Computed values

When trirutile-type MgBi2O6 (uniaxially strained by +3% along [001], zero transverse strain) is calculated with N12, the ΔE vs. the undeformed cell is 8.746 meV atom⁻¹ and the stress along the uniaxial loading direction (positive for tension) is 7.646 GPa.
We ran r2SCAN on NaFeS3 in R-3, rhombohedral and found that its lowest zone-centre optic mode frequency (negative when imaginary) is 77.24 cm^-1.
We ran PBEsol+DMFT on Ta2MnVPt4 in Cmmm, orthorhombic and found that its highest long-lived on-site d-electron moment in the paramagnetic (PM) phase is 2.982 μ_B and its largest unscreened (instantaneous) d-shell local moment is 3.278 μ_B.
We ran AM05 on Cu3Au-type Pt3In (remark: without LO-TO splitting) and found that its ω_max(Γ) is 189 cm^-1.
We ran optB88-vdW on Ba2PbF6 in Immm, orthorhombic (+0.8% (010) biaxial strain) (remark: without LO-TO splitting) and found that its ω_max(Γ) is 314 cm^-1.
We ran PET-OMAD-S+D3(BJ) (machine-learned potential) on LiBa2AgBi2 in P-6m2, hexagonal and found that its elastic stiffness c44 is 29.71 GPa, its ν (Hill average) is 0.226, its isotropic aggregate VP is 3.111 km s⁻¹, its transverse wave speed cT in a polycrystalline solid is 1.851 km s⁻¹ and its Debye temperature (elastic) is 196.2 K.
We ran r2SCAN on WAl5 in R32, rhombohedral (uniaxial strain ε = +1.2% along [1-100]) and found that its mean transverse strain ε_trans is -0.258 %.
When Zn2GaBiO6 in R3, rhombohedral is calculated with LDA (remark: doubtful: it includes the strain energy of another functional's geometry), the formation energy per atom is -1.7 eV/atom.